First-principles data

Ga3VO7 (gallium vanadium oxide) (No. 160) by HSE => theoretical minimum vertical gap between the valence and conduction bands 5.02 eV
Cu3Ta4O12 (copper tantalum oxide) (No. 204) by r2SCAN+U => compression modulus 220 GPa
CsMgScSe3 (Cmcm) by r2SCAN+rVV10 => ρ_calc 4.22 g/cm3, energy above the convex hull of competing phases 27 meV per atom, crystal binding energy relative to isolated atoms 4.20 eV per atom
Ni4Zn3Sn (C2/m) by r²SCAN => compression modulus 159 GPa
PdSn2 intermetallic (No. 140), (112) face by r²SCAN => vacuum work function 4.36 eV
CaYAlGeO6 (No. 7) by r²SCAN => volume per atom 10.3 Å^3/atom
BiSc3S6 (bismuth scandium sulfide) (No. 206), (111) face by r²SCAN => ionization potential 5.81 eV
VCoP (vanadium cobalt phosphide) (No. 62), (013) face by r²SCAN => vacuum work function 4.26 eV